Computed values

According to DFT-HSE06, a fluorine–fluorine defect pair (F_N–F_i) in wurtzite GaN (remark: F_i can rearrange into a lower defect) has a binding energy (positive = bound) for Fermi level at the valence band maximum of 1.37 eV, a binding energy (positive = bound) for Fermi level in the middle of the gap of 2.83 eV, a binding energy (positive = bound) for Fermi level at the conduction band minimum of 1.80 eV and a binding energy (positive = bound) for neutral pair from neutral constituents of 4.33 eV. At the DFT-HSE06 level, a vacancy of Zn next to interstitial H in zinc-blende ZnS (space group F-43m) (remark: the host may rearrange around v_Zn–H_i(+1)) shows a total spin moment for q = +1 of 0 μB. According to DFT-r2SCAN, the (001) orthorhombic Ca2CuO3 surface (space group #71) (top layer O, then Ca) has a site-projected magnetic moment of the outermost Cu atoms of 0.46 μB. According to DFT-r2SCAN, the (100) surface of LaPS (space group Pnma) (ending in P over LaS) has an isotropic part of the surface stress tensor (positive for tension) of 0.6 N/m. According to r²SCAN with HSE06 band edges, an indium vacancy defect (Vac_In) in orthorhombic In2GeS4 (space group #62) (4c site at fractional coordinates (0.12, 0.25, 0.64), growth optimized for forming this defect) has a defect formation enthalpy with the Fermi energy at midgap of 1.60 eV. According to r²SCAN+rVV10 with HSE06 band edges, selenium on the arsenic site (Se_As) in orthorhombic SbAsSe3 (space group #62) (at the allowed chemical potentials that minimize its formation energy) (remark: further charges may be stable) has an E_form at the VBM (q = +1) of 0.30 eV, an E_form at the VBM (q = 0) of 0.93 eV and an E_form at the VBM (q = -1) of 1.41 eV. According to DFT-r2SCAN, tetragonal NaIr2P2 (space group #139) has a computed band gap including spin-orbit coupling of 0.00 eV. According to DFT-HSE06, the (101) orthorhombic Cs2WS4 surface (space group #62) (top layer 2 S, then Cs, from the bulk band edges) has an ionisation energy of 6.0 eV. According to r²SCAN with HSE06 band edges, the cadmium self-interstitial (Cd_i) in tetragonal Cd4BeS5 (space group #82) (at the allowed chemical potentials that minimize its formation energy) has an E_form at the VBM (q = +2) of -1.21 eV and an E_form at the VBM (q = 0) of 3.22 eV. According to DFT-r2SCAN, the (10-2) monoclinic NaHSeO4 surface (space group #14) (top layer a half-occupied layer of O, then H) has an outward relaxation of surface O atoms relative to the slab center of 0.02 Å. At the r²SCAN+rVV10 with HSE06 band edges level, a dysprosium vacancy defect (Vac_Dy) in monoclinic Cs3Tb2DyS6 (space group #12) (remark: further charges may be stable) shows a zero-phonon line for electron capture in charge state +1 of 1.50 eV, a reorganisation energy λ for electron capture by a centre of charge +1 of 1.40 eV, a mean phonon energy ħω for electron capture at q = +1 of 19 meV, a lower bound on the Huang–Rhys factor S for electron capture in charge state +1 of 72.9 and a classical electron capture barrier ΔE_b (initial charge +1) of 0.00 eV. At the DFT-r2SCAN level, the (0001) hexagonal FeNi3 surface (space group #194) (top layer FeNi3, then FeNi3) shows an outward relaxation of surface Fe atoms relative to the slab center of -0.04 Å and an outward relaxation of surface Ni atoms relative to the slab center of -0.03 Å. At the r²SCAN+rVV10 level, the (01-1) surface of Nb2S9 (space group P-1) (ending in 3 S over S) shows an outward relaxation of surface S atoms relative to the slab center of 0.02 Å. According to DFT-HSE06, a ruthenium-for-carbon substitution (Ru_C) in 3C-SiC has a double donor level (2+/1+) above E_v of 0.61 eV, a double donor level (2+/1+) below E_c of 1.62 eV, a donor level (1+/0) above E_v of 0.93 eV and a donor level (1+/0) below E_c of 1.30 eV. At the r²SCAN+rVV10 level, the (110) monoclinic Sn5S6 surface (space group #12) (top layer S, then Sn and S) shows an outward relaxation of surface S atoms relative to the slab center of -0.31 Å. At the r²SCAN+rVV10 with HSE06 band edges level, N on Se's site in KCu2NbSe4 (space group Ama2) (site 4b at 0.25 0.5 0.5, in the growth that favours it most) shows a defect formation enthalpy with the Fermi energy at midgap of 2.01 eV. At the DFT-r2SCAN level, the (10-10) surface of BaAl2Si2O8 (space group P-3) (ending in half a plane of BaO2 over AlSiO) shows a computed electronic band gap of the surface of 2.26 eV. At the r²SCAN with HSE06 band edges level, a chlorine-for-oxygen substitution (Cl_O) in orthorhombic MgSe2O5 (space group #60) (4c position, (x, y, z) = (0, 0.43, 0.25)) (remark: further charges may be stable) shows a 0–0 transition energy for hole capture starting from charge state 0 of 2.47 eV, a reorganization energy for hole capture by the q = 0 defect of 1.93 eV, an average phonon energy for hole capture in charge state 0 of 33 meV, a lower bound on the Huang–Rhys factor S for hole capture in charge state 0 of 58.0 and a classical barrier ΔE_b for non-radiative hole capture in the 0 charge state of 0.04 eV. According to DFT-r2SCAN, the (101) surface of Cu2ZnSnS4 (space group I-42m) (ending in half a plane of Zn over S) has an average surface energy of 0.64 J/m² and an azimuthally averaged mean surface stress (tensile > 0) of -0.2 N/m. According to DFT-r2SCAN, the (110) tetragonal Sc2MnRh5B2 surface (space group #127) (top layer 2 Mn, then ScRh2 and, on the other side, top layer ScRh2, then B) has an average surface energy of 2.17 J/m² and an azimuthally averaged mean surface stress (tensile > 0) of 2.4 N/m. At the DFT-r2SCAN level, a randomly substituted solid solution of Ta0.5W0.5B (space group #63) shows a mean atomic volume of 11 A^3/atom. According to r²SCAN+rVV10, the (010) monoclinic BaLaBi2S6 surface (space group #14) (top layer 2 S, then LaBi and, on the other side, top layer BaS, then BaS) has an average surface energy of 0.73 J/m² and an azimuthally averaged mean surface stress (tensile > 0) of 0.1 N/m. According to DFT-r2SCAN, the (110) tetragonal BaHo2PdO5 surface (space group #127) (top layer a half-occupied layer of Ba2O2, then Ho, from the bulk band edges) (remark: 4f levels left out) has an electron affinity (EA) of 0.8 eV. According to DFT-r2SCAN, the (010) orthorhombic MoRu3 surface (space group #59) (top layer MoRu, then 2 Ru) has a work function φ of 4.2 eV. At the r²SCAN+rVV10 level, the (100) surface of BaSb2 (space group P21/m) (ending in Ba over Sb) shows an isotropic part of the surface stress tensor (positive for tension) of 0.3 N/m. At the DFT-HSE06 level, the (11-20) trigonal NaTb(SO4)2·H2O surface (space group #152) (top layer 3 O, then O2H2, from the bulk band edges) (remark: 4f levels left out) shows an electron affinity (EA) of 1.2 eV. According to r²SCAN+rVV10 with HSE06 band edges, a tellurium-for-antimony substitution (Te_Sb) in monoclinic Sb2S3 (space group #12) (4i site at (0.13, 0, 0.49)) has a 0–0 transition energy for hole capture starting from charge state -1 of 0.85 eV, a reorganization energy for hole capture by the q = -1 defect of 0.36 eV, an average phonon energy for hole capture in charge state -1 of 19 meV, a lower bound on the Huang–Rhys factor S for hole capture in charge state -1 of 19.2, a classical barrier ΔE_b for non-radiative hole capture in the -1 charge state of 0.17 eV and a PL band maximum ħω_max for radiative capture of a VBM hole in charge state -1 of 0.49 eV. According to r²SCAN with HSE06 band edges, Pr on Sr's site in SrBe3O4 (space group P-62c) (remark: further charges may be stable) has a number of unpaired spins in the +1 charge state (4f electrons not counted) of 0.00 and a number of unpaired spins in the 0 charge state (4f electrons not counted) of 1. At the DFT-HSE06 level, a gallium–oxygen divacancy (Vac_Ga–Vac_O) in monoclinic InGaZnO4 (space group #10) (alloy in an ordered configuration) shows a total spin moment for q = 0 of 1 μB and a total spin moment for q = -1 of 0 μB. According to DFT-HSE06, the (0001) hexagonal LaMg2ZnP3 surface (space group #194) (top layer a half-occupied layer of ZnP, then Mg, from the bulk band edges) has an ionisation energy of 4.4 eV. At the DFT-r2SCAN level, a dilute Ta solute in HfMoN2 (space group Pnma) (remark: it replaces Mo; with a chemical potential of 0.0 eV for the replaced atom) shows a solution energy relative to the elemental solute of -1.34 eV. At the DFT-r2SCAN level, the (100) tetragonal La5Ir4Sn10 surface (space group #127) (top layer Sn, then La) shows an average surface energy of 1.08 J/m² and an azimuthally averaged mean surface stress (tensile > 0) of 1.6 N/m.